With r2SCAN molecular dynamics, we obtain for the recoil ejection of MgF4 from the surface of initially bare MgO(100), then modified (O replaced by 2 F: 2.8 per nm²) (kick along the outward normal to the group MgF4 as a whole with ligands that it shared with its neighbours, which has 4 F-Mg bonds to the surface and whose Mg is outermost, 1.41 nm² cell at 0 K, one trajectory after a recoil of 17.76 eV) (remark: the fragment may still share charge with the slab where its flight was stopped) a normal kinetic energy of MgF4 at 8.98 fs of 15.86 eV, a normal kinetic energy of MgF4 at 19.59 fs of 12.92 eV, a normal kinetic energy of MgF4 at 28.74 fs of 10.98 eV, a normal kinetic energy of MgF4 at 40.22 fs of 9.21 eV and a normal kinetic energy of MgF4 at 54.34 fs of 7.72 eV.